r2SCAN meta-GGA predicts that zinc-blende BePo (F-43m) has an electronic permittivity of 8.38, a lowest optical vibration at Γ of 424 cm⁻¹ and a highest vibration at Γ, with the longitudinal shift of 458 cm⁻¹.
HSEsol predicts that alpha-V2O5 (Pmmn, no. 59) has a computed band gap of 3.6 eV. Experiment gives V2O5 (Pmmn) a band gap of 2.34 eV.